Calculated properties

orthorhombic antipolar Hf0.5Zr0.5O2 (space group No. 61, Pbca) containing germanium on 6.25% of its cation sites, clamped to the polar phase's (111) plane at 0% biaxial strain, in its own lowest orientation, one quasi-random Hf15Zr15Ge2O64 cell / r2SCAN+rVV10 / effective coordination number (ECN) of Ge: 5.7 / mean Ge bond length: 1.950 angstrom / effective coordination number (ECN) of Hf: 6.8 / mean Hf bond length: 2.137 angstrom / effective coordination number (ECN) of Zr: 6.8 / mean Zr bond length: 2.150 angstrom
rutile-type TiO2 with 1 Ge substituted for Ti per 8 formula units, (101) film clamped to the lattice of SnO2, space group P1 / r2SCAN+rVV10 (remark: not checked against measurements) / ECN of Ge: 5.5 / largest germanium shift from the ideal position: 0.11 angstrom / largest oxygen shift from the ideal position: 0.12 angstrom
ZrO2:Ge (6.25 cat%) in the monoclinic P21/c phase, clamped to the polar phase's (001) plane at +3% biaxial strain, in its own lowest orientation, one quasi-random Zr30Ge2O64 cell / r2SCAN+rVV10 / effective coordination number (ECN) of Ge: 5.0 / mean Ge bond length: 1.893 angstrom / effective coordination number (ECN) of Zr: 6.4 / mean Zr bond length: 2.137 angstrom / effective coordination number (ECN) of O: 3.2 / mean O bond length: 2.120 angstrom
t-phase (P42/nmc) ZrO2 with Ge dopants on 6.25% of cation sites and non-charge-compensating vacancies on 1.56% of O sites, stress-free, one quasi-random Zr30Ge2O63 cell / r2SCAN+rVV10 / effective coordination number (ECN) of Ge: 3.5 / mean Ge bond length: 1.872 angstrom / effective coordination number (ECN) of Zr: 6.5 / mean Zr bond length: 2.143 angstrom / effective coordination number (ECN) of O: 3.1 / mean O bond length: 2.119 angstrom
monoclinic (P21/c) Hf0.5Zr0.5O2 where Gd and Ge occupy 12.5% and 6.25% of the cation sites and compensating vacancies occupy 3.12% of the O sites, stress-free, one quasi-random Hf13Zr13Gd4Ge2O62 cell / r2SCAN+rVV10 / effective coordination number (ECN) of Ge: 5.3 / mean Ge bond length: 1.892 angstrom / effective coordination number (ECN) of O: 3.2 / mean O bond length: 2.113 angstrom
rutile-type TiO2 with 3 Ge substituted for Ti per 8 formula units, one quasi-random cell, stress-free, space group C2/m / r2SCAN+rVV10 (remark: not checked against measurements) / ECN of Ge: 6 / largest germanium shift from the ideal position: 0.04 angstrom / largest oxygen shift from the ideal position: 0.08 angstrom
monoclinic P21/c phase of ZrO2 with 3.12 cat.% Ge and an uncompensated O-vacancy site fraction of 3.12%, stress-free, one quasi-random Zr31GeO62 cell / r2SCAN+rVV10 / effective coordination number (ECN) of Ge: 2.0 / mean Ge bond length: 1.910 angstrom / effective coordination number (ECN) of Zr: 6.6 / mean Zr bond length: 2.138 angstrom / effective coordination number (ECN) of O: 3.4 / mean O bond length: 2.136 angstrom